DFT results

| Compound | Symmetry | Case | Functional | Calculated bandgap [eV] | experiment |
|---|---|---|---|---|---|
| Se2Zr | P4_2/nmc, tetragonal | - | PBE | 0.47 | Se2Zr (phase not stated): band gap = 1.2 eV (single crystal, 298 K, indirect, E perpendicular to c, optical transmission) |
| NiSe | - | two-dimensional (2D) nanosheet, +1% in-plane biaxial strain | revPBE | 0.00 | - |
| Au2CoSn | Fm-3m, cubic | - | PBEsol | 0.00 | - |
| LaTiO3 | P3m1 | on the lattice of LaScO3 | HSEsol | 0.00 | unstrained LaTiO3 (orthorhombic perovskite, Pnma): band gap = 0.2 eV (Mott gap) |
| Cd2Te3Zn | P3m1, trigonal | - | rSCAN | 1.06 | - |
| ordered W0.5Mo0.5O3 | Pm, monoclinic | +0.75% shear, axes [100] and [010] | HSE06@PBE | 2.96 | - |
| ordered Ga0.5Al0.5N | R-3m, rhombohedral | ε_biax = -2% in the (0001) plane | PBE0@PBE | 4.52 | - |
| ordered Mg0.5Zn0.5O | P3m1, trigonal | - | PBE | 1.73 | Mg0.5Zn0.5O (alloy): band gap = 4.5 eV (film, metastable solid solution) |